Within DFT-PBE, Ge3Si7 (space group Cm) is found to have an a of 6.808 angstrom, a cell parameter along the b axis of 3.932 angstrom and a cell length c of 16.18 angstrom.